DFT results

r2SCAN run on Ba4Pd2Zn in Cm, no. 8 finished: PDOS(EF) of barium 5d orbitals per eV per atom of Ba = 0.70, PDOS(EF) of palladium 4d orbitals per eV per atom of Pd = 0.071, PDOS(EF) of zinc 3d orbitals per eV per atom of Zn = 0.003
r2SCAN run on CaAuInAl in Cmc21 finished: PDOS(EF) of calcium 3d orbitals per eV per atom of Ca = 0.31, PDOS(EF) of gold 5d orbitals per eV per atom of Au = 0.046, PDOS(EF) of indium 5s orbitals per eV per atom of In = 0.031, PDOS(EF) of indium 5p orbitals per eV per atom of In = 0.28, PDOS(EF) of aluminum 3p orbitals per eV per atom of Al = 0.26
r2SCAN run on LaMgAl4 in P6/mmm, no. 191 finished: PDOS(EF) of lanthanum 5d orbitals per eV per atom of La = 0.61, PDOS(EF) of lanthanum 4f orbitals per eV per atom of La = 0.050, PDOS(EF) of aluminum 3p orbitals per eV per atom of Al = 0.27
r2SCAN run on ScZn11Al in C2/m, no. 12 finished: PDOS(EF) of scandium 3d orbitals per eV per atom of Sc = 0.75, PDOS(EF) of zinc 3d orbitals per eV per atom of Zn = 0.006, PDOS(EF) of aluminum 3p orbitals per eV per atom of Al = 0.24
r2SCAN run on Hf3Fe2Zn3 in P-62m, no. 189 finished: PDOS(EF) of hafnium 5d orbitals per eV per atom of Hf = 0.68, PDOS(EF) of iron 3d orbitals per eV per atom of Fe = 0.62, PDOS(EF) of zinc 3d orbitals per eV per atom of Zn = 0.010
r2SCAN run on BaIrPd2Ga4 in R-3m, no. 166 finished: PDOS(EF) of barium 5d orbitals per eV per atom of Ba = 0.46, PDOS(EF) of iridium 5d orbitals per eV per atom of Ir = 0.60, PDOS(EF) of palladium 4d orbitals per eV per atom of Pd = 0.28, PDOS(EF) of gallium 4s orbitals per eV per atom of Ga = 0.082, PDOS(EF) of gallium 4p orbitals per eV per atom of Ga = 0.34
r2SCAN run on PdPt2Te2 in P-1, no. 2 finished: PDOS(EF) of palladium 4d orbitals per eV per atom of Pd = 0.27, PDOS(EF) of platinum 5d orbitals per eV per atom of Pt = 0.32, PDOS(EF) of tellurium 5s orbitals per eV per atom of Te = 0.044, PDOS(EF) of tellurium 5p orbitals per eV per atom of Te = 0.37
r2SCAN run on HfPd5Zn in P4/mmm finished: PDOS(EF) of hafnium 5d orbitals per eV per atom of Hf = 0.61, PDOS(EF) of palladium 4d orbitals per eV per atom of Pd = 0.15, PDOS(EF) of zinc 3d orbitals per eV per atom of Zn = 0.008
r²SCAN+U run on Mn3Nb(PO4)6 in R3, no. 146 finished: PDOS(EF) of manganese 3d orbitals per eV per atom of Mn = 0.083, PDOS(EF) of niobium 4d orbitals per eV per atom of Nb = 0.010, PDOS(EF) of phosphorus 3p orbitals per eV per atom of P = 0.004, PDOS(EF) of oxygen 2p orbitals per eV per atom of O = 0.49
r2SCAN run on Ca3Au4Zn2In2 in P-3m1 finished: PDOS(EF) of calcium 3d orbitals per eV per atom of Ca = 0.42, PDOS(EF) of gold 5d orbitals per eV per atom of Au = 0.051, PDOS(EF) of zinc 3d orbitals per eV per atom of Zn = 0.004, PDOS(EF) of indium 5s orbitals per eV per atom of In = 0.057, PDOS(EF) of indium 5p orbitals per eV per atom of In = 0.48
r2SCAN run on Sr3Au8In3 in C2/m, no. 12 finished: PDOS(EF) of strontium 4d orbitals per eV per atom of Sr = 0.43, PDOS(EF) of gold 5d orbitals per eV per atom of Au = 0.077, PDOS(EF) of indium 5s orbitals per eV per atom of In = 0.083, PDOS(EF) of indium 5p orbitals per eV per atom of In = 0.68
r²SCAN+U+rVV10 run on TlMn3Br8 in R-3m, no. 166 finished: PDOS(EF) of thallium 6s orbitals per eV per atom of Tl = 1.16, PDOS(EF) of thallium 6p orbitals per eV per atom of Tl = 0.007, PDOS(EF) of manganese 3d orbitals per eV per atom of Mn = 0.024, PDOS(EF) of bromine 4p orbitals per eV per atom of Br = 0.22
r2SCAN run on Ca3Ni8In4 in P63mc, no. 186 finished: PDOS(EF) of calcium 3d orbitals per eV per atom of Ca = 0.27, PDOS(EF) of nickel 3d orbitals per eV per atom of Ni = 0.74, PDOS(EF) of indium 5s orbitals per eV per atom of In = 0.051, PDOS(EF) of indium 5p orbitals per eV per atom of In = 0.51
r2SCAN run on NiMn2Te4 in Fd-3m, no. 227 finished: PDOS(EF) of nickel 3d orbitals per eV per atom of Ni = 1.24, PDOS(EF) of manganese 3d orbitals per eV per atom of Mn = 0.25, PDOS(EF) of tellurium 5s orbitals per eV per atom of Te = 0.022, PDOS(EF) of tellurium 5p orbitals per eV per atom of Te = 0.52
r2SCAN run on BaPd2Cu3 in P6/mmm, no. 191 finished: PDOS(EF) of barium 5d orbitals per eV per atom of Ba = 0.31, PDOS(EF) of palladium 4d orbitals per eV per atom of Pd = 0.13, PDOS(EF) of copper 3d orbitals per eV per atom of Cu = 0.073
r2SCAN run on YTiZn2 in P4/mmm, no. 123 finished: PDOS(EF) of yttrium 4d orbitals per eV per atom of Y = 0.59, PDOS(EF) of titanium 3d orbitals per eV per atom of Ti = 0.79, PDOS(EF) of zinc 3d orbitals per eV per atom of Zn = 0.009
r²SCAN+rVV10 run on IrTe5 in C2/m finished: PDOS(EF) of iridium 5d orbitals per eV per atom of Ir = 0.35, PDOS(EF) of tellurium 5s orbitals per eV per atom of Te = 0.036, PDOS(EF) of tellurium 5p orbitals per eV per atom of Te = 0.46
r2SCAN run on ScPdPtAl in F-43m, no. 216 finished: PDOS(EF) of scandium 3d orbitals per eV per atom of Sc = 0.51, PDOS(EF) of palladium 4d orbitals per eV per atom of Pd = 0.26, PDOS(EF) of platinum 5d orbitals per eV per atom of Pt = 0.27, PDOS(EF) of aluminum 3p orbitals per eV per atom of Al = 0.44
r2SCAN run on half-Heusler HfIrAs in F-43m, no. 216 finished: PDOS(EF) of hafnium 5d orbitals per eV per atom of Hf = 0.012, PDOS(EF) of iridium 5d orbitals per eV per atom of Ir = 0.001, PDOS(EF) of arsenic 4s orbitals per eV per atom of As = 0.00, PDOS(EF) of arsenic 4p orbitals per eV per atom of As = 0.002
r2SCAN run on CoIr in R-3m, no. 166 finished: PDOS(EF) of cobalt 3d orbitals per eV per atom of Co = 1.34, PDOS(EF) of iridium 5d orbitals per eV per atom of Ir = 0.66
r2SCAN run on Sc2MgZr3 in Cmcm, no. 63 finished: PDOS(EF) of scandium 3d orbitals per eV per atom of Sc = 1.00, PDOS(EF) of zirconium 4d orbitals per eV per atom of Zr = 0.87
r2SCAN run on YRhAu2 in I-4m2, no. 119 finished: PDOS(EF) of yttrium 4d orbitals per eV per atom of Y = 0.39, PDOS(EF) of rhodium 4d orbitals per eV per atom of Rh = 0.51, PDOS(EF) of gold 5d orbitals per eV per atom of Au = 0.052
r2SCAN run on HfRhPdGa in I-4m2, no. 119 finished: PDOS(EF) of hafnium 5d orbitals per eV per atom of Hf = 0.18, PDOS(EF) of rhodium 4d orbitals per eV per atom of Rh = 0.11, PDOS(EF) of palladium 4d orbitals per eV per atom of Pd = 0.070, PDOS(EF) of gallium 4s orbitals per eV per atom of Ga = 0.003, PDOS(EF) of gallium 4p orbitals per eV per atom of Ga = 0.14
r2SCAN run on Rh3Cu7 in C2/m, no. 12 finished: PDOS(EF) of rhodium 4d orbitals per eV per atom of Rh = 1.80, PDOS(EF) of copper 3d orbitals per eV per atom of Cu = 0.38